formula  space group  case  functional  remark  result
BaSrNiSbO6  F-43m  -  mBEEF  -  formation energy per atom -2.12 eV per atom
AlWTiHf2N5  Imm2  -  r2SCAN meta-GGA  -  calculated band-gap energy 0.00 eV
Mg2B3  C2/m  -  r2SCAN meta-GGA  doubtful: the cell's symmetry or starting geometry may have kept it from a lower structure  formation energy per atom 0.56 eV per atom
CeCoSb2  P4/nmm  +1.6% equibiaxial strain in (110)  DFT (PBEsol)  -  DOS near E_F (about ±0.2 eV) 1.077 states/eV per atom; DOS spin polarization near E_F -14.94 %; largest local magnetic moment (spin contribution) 1.023 Bohr magnetons; E(ε) − E(0) 5.667 meV atom⁻¹; mean in-plane stress σ_∥ (positive = tensile) 2.625 GPa